Computed values

crystal & case & method & remark & result \\
\hline
low-density amorphous InGaZnO$_{4}$ (4.75 g/cm³) & O atom (of a hydroxyl; neighbours Ga at 1.87 Å (which has 4 O), In at 2.21 Å (6 O); H at 0.964 Å; 0.96 Å from the defect) at interstitial H (charge +1; as a hydroxyl; nearest metals Ga at 2.4 Å, In at 2.7 Å, Ga at 3.3 Å, Zn at 3.5 Å and Ga at 3.7 Å) & r2SCAN & not checked against measurements; a learned potential made the glass; without the cell's charged background, about 0.2 eV higher per unit of positive charge; with the core hole its sign may differ & O 1s binding energy shift in the initial-state approximation, relative to the O mean in the pristine film 1.28 eV; O 1s BE shift (initial state only, same atom, defective minus pristine) 1.44 eV \\
reaction Ru(EtCp)(dmpd)* + O* → Ru(cyclo[C(CH2CH3)CCHCHCH])(dmpd)* + OH* on Ru(10-15) & dmpd: 2,4-dimethylpentadienyl & RPBE//rev-vdW-DF2 & this method puts whole depositions too far uphill & reaction energy for separately adsorbed reactants and products -0.46 eV \\